Computed values

## rhombohedral Cd3BeS2Se2 in R3m, no. 160, (10-10) biaxial strain, ε = -0.5%
PET-MAD-S 1.6 (machine-learned potential) results
ΔE vs. the undeformed cell: 0.303 meV atom⁻¹
mean biaxial stress (tension positive): -0.422 GPa

## antifluorite Li2O, uniaxial [001] strain of -1%
GGA-PBEsol results
ΔE vs. the undeformed cell: 0.684 meV atom⁻¹
uniaxial stress (tension positive): -2.076 GPa